Task: estimate the HSE06 ΔSCF on r2SCAN geometries result for an O atom (of a hydroxyl; neighbours Zn at 2.05 Å (which has 5 O), In at 2.26 Å (6 O), In at 2.27 Å (6 O); H at 0.968 Å; 0.97 Å from the defect) at interstitial H (charge +1; as a hydroxyl; nearest metals Zn at 2.5 Å, In at 2.7 Å, In at 2.8 Å, In at 2.8 Å and In at 3.4 Å) in amorphous In-Ga-Zn oxide (In:Ga:Zn = 10:1:1) (remark: a learned potential made the glass; without the cell's charged background, about 0.2 eV higher per unit of positive charge).
Answer: O 1s core-level binding energy shift relative to the O average in the defect-free film 1.79 eV